crystal	symmetry	functional	theoretical band gap [eV]
F₆NiPb	No. 148	DFT-HSE06	3.29
K2UO4	I4/mmm	HSE12	4.60